[PBEsol+DMFT] CrTe₂ (chromium telluride) (space group Pnnm), +0.5% biaxial strain in the (001) plane (remark: not the ground state): largest paramagnetic-state d-shell local moment at long times = 2.641 μB, instantaneous d-shell moment (maximum over sites) = 3.052 μB